DFT results

According to PBEsol, Ba<sub>2</sub>ScTaO<sub>6</sub> (C2/m) has a K<sub>0</sub> of 163 GPa. At the PET-MAD-S 1.6 (machine-learned potential) level, LaYPtCu (Amm2) shows a K<sub>0</sub> of 65 GPa. According to rigid-ion Morse (force field), CaAl2Si2O8 (P-3) has a K<sub>0</sub> of 112 GPa. In experiments on CaAl2Si2O8 (anorthite, P-1), the bulk modulus is 83.4 GPa (single crystal, 298 K, pressure derivative fixed at 4, single-crystal X-ray diffraction). At the PBEsol level, In<sub>6</sub>PN<sub>4</sub>Sb (P3m1) shows a K<sub>0</sub> of 64 GPa. At the SevenNet-0 (machine-learned potential) level, Ag<sub>5</sub>InF<sub>8</sub> (I-4) shows a K<sub>0</sub> of 61 GPa. According to rigid-ion Morse (force field), SrAl<sub>2</sub>O<sub>4</sub> (P2<sub>1</sub>/m) has a K<sub>0</sub> of 153 GPa. According to PET-MAD-S 1.6 (machine-learned potential), Ge4SnSSe4 (R3m) (remark: doubtful: it relaxed to a cell whose proportions differ from the given one's by over 8%) has a K<sub>0</sub> of 29 GPa. According to PET-OMAD-S+D3(BJ) (machine-learned potential), ZnInGaSeS2Te (P1) has a K<sub>0</sub> of 43 GPa.